Calculated properties

formula, symmetry, method, result
RbLiCrO4, "P31c, No. 159", r2SCAN, net spin moment 0.00 μ_B/atom
GdMg7, "Im-3m, No. 229", PBE, largest atom-resolved magnetic moment 7.32 μB; magnetisation μ_0M 0.47 T; unsigned degree of spin polarisation at E_F 3 %; ferromagnetic stabilization energy relative to the lowest competing magnetic order 2 meV per magnetic atom
RbCrCl3, Cmcm, r2SCANh, largest atom-resolved magnetic moment 3.43 μB; magnetisation μ_0M 0.00 T; ferromagnetic stabilization energy relative to the lowest competing magnetic order -58 meV per magnetic atom
Cs3Co2Cl9, "P-3m1, No. 164", r2SCAN+U+rVV10, density 3.73 g cm⁻³; formation energy ΔE_cp relative to the most competing phases 82 meV per atom; electronic DOS g(E_F) 0.43 per eV per atom
NaAlC, "F-43m, No. 216", HSE06, theoretical electronic band gap 1.72 eV
Ag3Au5Se2S2, "P2/m, No. 10", r2SCAN+rVV10, theoretical electronic band gap 1.32 eV
Na3ReN3, "Cmcm, No. 63", r2SCAN, ΔH_f -0.39 eV/atom
LiSr2GaGe2, "Fmmm, No. 69", r2SCAN, average volume per atom 25.3 Å3/atom